Simulation summary

Pd3Au3Zn2Al4 (P1), (001) surface / the study of adsorption in BEEF-vdW (on RPBE's structures) / BEEF-vdW ensemble spread of the H* binding energy 0.09 eV / σ(E_ads) of CO from the BEEF-vdW ensemble 0.15 eV / BEEF-vdW error estimate for the adsorption energy of H relative to that of CO 0.08 eV